| Compound | Symmetry | Case | Theory | net magnetic moment μ [μ_B/atom] |
|---|---|---|---|---|
| Fe4Ta2O9 | P-3c1 | +1.5% biaxial strain in the (0001) plane | PBE | 1.07 |
| IrCo | Pm | -2% biaxial strain in the (010) plane | PBE | 0.78 |